First-principles data

Calculations on Cu2CdGeSSe3 [Cm] (at 1 GPa) with hybrid DFT (HSE06) yield a calculated band-gap energy of 1.12 eV.
With DFT (r2SCAN), we obtain for LaZnPO [No. 129] a calculated band-gap energy of 0.93 eV. As measured, LaZnPO (P4/nmm) has a band gap of 1.5 eV (approximate).
With evGW@r2SCAN, we obtain for Al4PAs3 [Pmm2] (-1.5% uniaxial strain along [001]) a calculated band-gap energy of 2.16 eV.
With r2SCAN0, we obtain for strontium calcium gallium nitride (Sr2CaGaN3) [No. 123] (+5.4% shear strain between [110] and [001]) a calculated band-gap energy of 1.26 eV.
Calculations on strontium manganese oxide (Sr2MnO3) [No. 12] with OFR2 yield a calculated band-gap energy of 0.00 eV.
Calculations on barium bismuth oxide (Ba3Bi4O9) [No. 155] with GW (G0W0@r2SCAN) yield a calculated band-gap energy of 2.24 eV.
Calculations on intermetallic TaNb2Cr2Mo [No. 65] (+2.4% biaxial strain in the (010) plane) with DFT (LDA) yield a calculated band-gap energy of 0.00 eV.
Calculations on intermetallic YZn2Al2 [No. 139] with DFT (r2SCAN) yield a calculated band-gap energy of 0.00 eV.